r2SCAN gives a-InGaZnO (In:Ga:Zn = 1:1:2) with one O atom replaced by N (at an O site originally bonded to Zn at 1.97 Å, In at 2.12 Å, In at 2.17 Å, In at 2.30 Å) (remark: a learned potential made the glass; not checked against measurements, and a related check on crystals missed; a single hole may be bound too weakly; one site in one model) an effective two-electron correlation energy (U_eff) of 0.12 eV.
HSE06 predicts that N_O in amorphous Ga-Zn oxide (Ga:Zn = 5:1) (at an O site originally bonded to Ga at 1.90 Å, Ga at 1.92 Å, Zn at 2.01 Å, Zn at 2.12 Å) (remark: a learned potential made the glass; not checked against measurements, and a related check on crystals missed; a single hole may be bound too weakly; one site in one model) has an effective two-electron correlation energy (U_eff) of -0.41 eV.
HSE06 predicts that O-vacancy defect near the interface between SiO2 and GaN(1-100) (1.4 Å into the amorphous SiO2 from interface 2, at a site bonded to 2 Si) (remark: one site in one model; this method missed its lab check) has an effective electron correlation energy, U_eff, of the defect in charge state +1 of -0.85 eV.
HSE06 (relaxed in HSE06) predicts that interstitial O in amorphous InGaZnO4 of low density (4.75 g/cm³) (at a site where it rests at charge 0 as a peroxide ion, with O bonded to Zn at 2.01 Å, In at 2.25 Å, and O bonded to Ga at 1.90 Å, In at 2.27 Å) (remark: a learned potential made the glass; not checked against measurements, and a related check on crystals missed; one site in one model; includes a lasting rearrangement of the glass; a lower form of another sort isn't counted) has an effective two-electron correlation energy (U_eff) of -0.83 eV.
HSE06 (relaxed in HSE06) predicts that interstitial O2 in a-InGaZnO with In:Ga:Zn = 5:1:6 (at a site beside a void where it rests at charge 0 as a triplet O2 molecule, with O bonded to Zn at 2.27 Å, and O bonded to no metal) (remark: a learned potential made the glass; not checked against measurements, and a related check on crystals missed; one site in one model) has an effective two-electron correlation energy (U_eff) of 0.28 eV.
HSE06 gives a dangling bond on a Si atom back-bonded to three O atoms near the interface between nitrided SiO2 and Si(110) (6.1 Å into the amorphous SiO2 from interface 1) (remark: one site in one model; a lower electronic state wasn't relaxed; a little of the charge lies in the stack's own bands; has a partly filled orbital; this method missed its lab check) an effective electron correlation energy, U_eff, of the defect in charge state 0 of 1.70 eV.
HSE06 predicts that an N vacancy near the interface of pseudomorphic Al0.25Ga0.75N on GaN(0001) (6.0 Å into the Al0.25Ga0.75N from interface 1, the Ga face, (0001), of GaN against Al0.25Ga0.75N, at a site bonded to 1 Al + 3 Ga) (remark: one site in one model; this method missed its lab check) has an effective electron correlation energy, U_eff, of the defect in charge state +2 of -0.22 eV, an effective electron correlation energy, U_eff, of the defect in charge state +1 of 2.75 eV and an effective electron correlation energy, U_eff, of the defect in charge state 0 of 0.16 eV.
r2SCAN predicts that (O2)_i in a-InGaO (In:Ga = 1:1) (at a site beside a void where it rests at charge 0 as a triplet O2 molecule, with O bonded to no metal, and O bonded to no metal) (remark: a learned potential made the glass; not checked against measurements, and a related check on crystals missed; one site in one model) has an effective two-electron correlation energy (U_eff) of 0.46 eV.
HSE06 predicts that an As vacancy near the interface of Al2O3 on cation-terminated In0.5Ga0.5As(001) (4.8 Å into the In0.5Ga0.5As from interface 2, the lower cation-terminated (001) face of In0.5Ga0.5As against Al2O3, at a site bonded to 2 Ga + 2 In) (remark: one site in one model; the defect moves or rebonds away from this site; includes a wider rearrangement of the stack; not converged with the cell's size; this method missed its lab check) has an effective electron correlation energy, U_eff, of the defect in charge state -2 of -0.18 eV.
HISS predicts that O at an interstitial site in amorphous In-Zn oxide (In:Zn = 5:1 at. ratio) (at a site where it rests at charge 0 as a peroxide ion, with O bonded to Zn at 2.05 Å, In at 2.30 Å, In at 2.37 Å, and O bonded to In at 2.12 Å, In at 2.23 Å, In at 2.39 Å) (remark: a learned potential made the glass; not checked against measurements, and a related check on crystals missed; a single hole may be bound too weakly; one site in one model; includes a lasting rearrangement of the glass) has an effective two-electron correlation energy (U_eff) of 0.78 eV.
DD-PBE0 predicts that interstitial oxygen in amorphous indium gallium zinc oxide (In:Ga:Zn = 2:1:2) (at a site where it rests at charge 0 as a peroxide ion, with O bonded to Ga at 2.12 Å, In at 2.23 Å, and O bonded to Ga at 1.94 Å, Zn at 1.97 Å) (remark: a learned potential made the glass; not checked against measurements, and a related check on crystals missed; a single hole may be bound too weakly; one site in one model) has an effective two-electron correlation energy (U_eff) of -0.86 eV.
TASK gives tungsten on the hafnium site near the interface of a-HfO2 on a-InGa3Zn2O8 (0.6 Å into the amorphous HfO2 from interface 2, at a site bonded to 6 O) (remark: one site in one model; the same calculation in HSE06 missed its lab check) an effective electron correlation energy, U_eff, of the defect in charge state +1 of 0.58 eV.
HISS gives a regular Si atom (as a self-trapping site) near the interface of monoclinic HfO2(001) on amorphous SiO2 (0.6 Å into the amorphous SiO2 from interface 1, at a site bonded to 4 O) (remark: one site in one model; the carrier is trapped on other atoms nearby; the same calculation in HSE06 missed its lab check) an effective electron correlation energy, U_eff, of the defect in charge state +1 of -0.51 eV and an effective electron correlation energy, U_eff, of the defect in charge state 0 of 5.04 eV.
HSE06 predicts that an O vacancy near the amorphous Al2O3/β-Ga2O3(-201) interface (3.1 Å into the β-Ga2O3 from interface 2, at a site bonded to 3 Ga) (remark: one site in one model; this method missed its lab check) has an effective electron correlation energy, U_eff, of the defect in charge state +1 of -0.50 eV.
HSE06 (relaxed in HSE06) gives self-trapped holes (a peroxide at charge +2) in amorphous In-Ga oxide (In:Ga = 3:1) (on atoms within a few Å of an O site at the top of the valence band, originally bonded to Ga at 2.03 Å, In at 2.08 Å, In at 2.08 Å) (remark: a learned potential made the glass; not checked against measurements, and a related check on crystals missed; one site in one model) an effective two-electron correlation energy (U_eff) of -0.67 eV.
DD-PBE0 gives O at an interstitial site in amorphous In-Zn oxide (In:Zn = 2:1 at. ratio) (at a site where it rests at charge 0 as a peroxide ion, with O bonded to In at 2.17 Å, In at 2.18 Å, and O bonded to In at 2.14 Å, In at 2.26 Å) (remark: a learned potential made the glass; not checked against measurements, and a related check on crystals missed; a single hole may be bound too weakly; one site in one model) an effective two-electron correlation energy (U_eff) of -0.78 eV.
HSE06 gives C substituting for Si close to the interface between SiO2 and 4H-SiC(1-100) (1.1 Å into the 4H-SiC from interface 1, at a site bonded to 3 C + 1 O) (remark: one site in one model; includes a wider rearrangement of the stack; its rebonding leaves an atom further out short of a bond; this method missed its lab check) an effective electron correlation energy, U_eff, of the defect in charge state +1 of -0.37 eV.
HISS gives interstitial oxygen in amorphous indium gallium zinc oxide (In:Ga:Zn = 5:1:3) (at a site where it rests at charge 0 as a peroxide ion, with O bonded to Ga at 1.92 Å, In at 2.46 Å, In at 2.61 Å, and O bonded to Zn at 2.11 Å, In at 2.15 Å) (remark: a learned potential made the glass; not checked against measurements, and a related check on crystals missed; a single hole may be bound too weakly; one site in one model) an effective two-electron correlation energy (U_eff) of -0.16 eV.
HSE06 (relaxed in HSE06) gives a peroxo species hosting self-trapped holes (charge state +2) in the amorphous phase of In2O3 (on atoms within a few Å of an O site at the top of the valence band, originally bonded to In at 2.14 Å, In at 2.21 Å, In at 2.31 Å, In at 2.31 Å) (remark: a learned potential made the glass; not checked against measurements, and a related check on crystals missed; one site in one model) an effective two-electron correlation energy (U_eff) of -0.36 eV.
HISS gives an O vacancy near the interface of SiO2 on Si0.5Ge0.5(001) strained to Si (0.7 Å into the amorphous SiO2 from interface 2, at a site bonded to 2 Si) (remark: one site in one model; includes a wider rearrangement of the stack; the carrier is trapped on other atoms nearby; the same calculation in HSE06 missed its lab check) an effective electron correlation energy, U_eff, of the defect in charge state 0 of 4.40 eV.
r2SCAN gives interstitial O2 in a-InGaZnO with In:Ga:Zn = 1:4:1 (at a site beside a void where it rests at charge 0 as a triplet O2 molecule, with O bonded to no metal, and O bonded to no metal) (remark: a learned potential made the glass; not checked against measurements, and a related check on crystals missed; one site in one model) an effective two-electron correlation energy (U_eff) of 0.41 eV.
HSE06 (relaxed in HSE06) gives holes self-trapped as a peroxide in the +2 charge state in amorphous indium zinc oxide (In:Zn atomic ratio 1:2) (on atoms within a few Å of an O site at the top of the valence band, originally bonded to Zn at 1.99 Å, In at 2.12 Å, In at 2.41 Å, Zn at 2.49 Å) (remark: a learned potential made the glass; not checked against measurements, and a related check on crystals missed; one site in one model; includes a lasting rearrangement of the glass; a lower form of another sort isn't counted) an effective two-electron correlation energy (U_eff) of -0.88 eV.
r2SCAN gives a Ge vacancy near the interface of SiO2 on relaxed Si0.75Ge0.25(001) (7.9 Å into the Si0.75Ge0.25 from interface 1, at a site bonded to 1 Ge + 3 Si) (remark: one site in one model; the same calculation in HSE06 missed its lab check) an effective electron correlation energy, U_eff, of the defect in charge state +1 of 0.43 eV and an effective electron correlation energy, U_eff, of the defect in charge state 0 of 0.27 eV.
HISS gives interstitial O2 in a-InGaZnO with In:Ga:Zn = 10:1:1 (at a site beside a void where it rests at charge 0 as a triplet O2 molecule, with O bonded to Zn at 2.32 Å, and O bonded to no metal) (remark: a learned potential made the glass; not checked against measurements, and a related check on crystals missed; one site in one model) an effective two-electron correlation energy (U_eff) of 0.30 eV.